Calculated properties

Within LAK on r²SCAN geometries, an In atom (neighbours O at 2.13, 2.15, 2.19 and 2.21 Å; nearest metal Zn at 3.01 Å; 1.92 Å from the defect) with the most spin in its sphere at an O vacancy (charge +1; the missing O was bonded to 1 In and 2 Zn; nearest metals Zn at 1.7 Å, In at 1.9 Å, Zn at 2.3 Å, In at 3.3 Å and Zn at 3.3 Å) in a-InGaZnO4 cooled at a rate of 270 × 10¹² K/s (remark: not checked against measurements; a learned potential made the glass; it may ionize in a larger cell; the isotropic part lacks core polarization; this form is never the stable one in HSE06) is found to have an isotropic ¹¹⁵In hyperfine coupling of 3996 MHz, a principal ¹¹⁵In hyperfine value (smallest in size) of 3909 MHz, a principal ¹¹⁵In hyperfine value (middle in size) of 3918 MHz and a principal ¹¹⁵In hyperfine value (largest in size) of 4163 MHz.
An In atom (neighbours O at 2.09, 2.10, 2.10, 2.18 and 2.24 Å; nearest metal Ga at 3.06 Å; 2.33 Å from the defect) at an O vacancy (charge +1; the missing O was bonded to 3 In; nearest metals In at 1.9 Å, In at 2.1 Å, In at 2.3 Å, In at 3.4 Å and In at 3.4 Å) in amorphous In-Ga oxide (In:Ga = 2:1) was studied in LAK on r²SCAN geometries (remark: not checked against measurements; a learned potential made the glass; the isotropic part lacks core polarization; this form is never the stable one in HSE06), where its isotropic ¹¹⁵In hyperfine coupling equals 47.2 MHz, its principal ¹¹⁵In hyperfine value (smallest in size) equals 44.7 MHz, its principal ¹¹⁵In hyperfine value (middle in size) equals 46.0 MHz and its principal ¹¹⁵In hyperfine value (largest in size) equals 50.9 MHz.
An In atom (neighbours O at 2.07, 2.14, 2.14, 2.21 and 2.27 Å; nearest metal Ga at 2.98 Å; 2.26 Å from the defect) at an O vacancy (charge +1; the missing O was bonded to 3 In and 1 Zn; nearest metals In at 2.1 Å, In at 2.3 Å, Zn at 2.6 Å, In at 2.7 Å and Zn at 2.9 Å) in amorphous In-Ga-Zn oxide (In:Ga:Zn = 3:1:1) was studied in LAK on r²SCAN geometries (remark: not checked against measurements; a learned potential made the glass; it may ionize in a larger cell; the isotropic part lacks core polarization; this form is never the stable one in HSE06), where its isotropic ¹¹⁵In hyperfine coupling equals 996 MHz, its principal ¹¹⁵In hyperfine value (smallest in size) equals 971 MHz, its principal ¹¹⁵In hyperfine value (middle in size) equals 973 MHz and its principal ¹¹⁵In hyperfine value (largest in size) equals 1045 MHz.
Within r2SCAN, an In atom (neighbours O at 2.12, 2.16, 2.17, 2.21, 2.24 and 2.26 Å; nearest metal Zn at 2.94 Å; 4.4 Å from the defect) at an O vacancy (charge +1; the missing O was bonded to 2 In, 1 Ga and 1 Zn; nearest metals Ga at 1.9 Å, In at 2.1 Å, Zn at 2.5 Å, In at 2.7 Å and Ga at 3.0 Å) in amorphous In-Ga-Zn oxide (In:Ga:Zn = 1:1:2) (remark: not checked against measurements; a learned potential made the glass; this method's Ga and In couplings were 30 to 70% too small in two measured radicals; the isotropic part lacks core polarization; this form is never the stable one in HSE06) is found to have an isotropic ¹¹⁵In hyperfine coupling of 67.1 MHz, a principal ¹¹⁵In hyperfine value (smallest in size) of 66.4 MHz, a principal ¹¹⁵In hyperfine value (middle in size) of 66.7 MHz and a principal ¹¹⁵In hyperfine value (largest in size) of 68.3 MHz.
Within r2SCAN, an In atom (neighbours O at 2.07, 2.08, 2.13, 2.17 and 2.31 Å; nearest metal Ga at 3.01 Å; 2.65 Å from the defect) at interstitial H (charge 0; as a hydroxyl; nearest metals Ga at 2.4 Å, Ga at 2.6 Å, In at 2.7 Å, In at 2.8 Å and Ga at 2.8 Å) in amorphous indium gallium oxide with an atomic In:Ga ratio of 1:1 (remark: not checked against measurements; a learned potential made the glass; this method's Ga and In couplings were 30 to 70% too small in two measured radicals; the isotropic part lacks core polarization; this form is never the stable one in HSE06) is found to have an isotropic ¹¹⁵In hyperfine coupling of 384 MHz, a principal ¹¹⁵In hyperfine value (smallest in size) of 358 MHz, a principal ¹¹⁵In hyperfine value (middle in size) of 363 MHz and a principal ¹¹⁵In hyperfine value (largest in size) of 432 MHz.